Computed values

With GGA-PBEsol, we obtain for tetragonal manganese ruthenium nitride Mn₃RuN in P4̄m2 (remark: the magnetic order is undecided) a net magnetization of 0.00 μB per atom.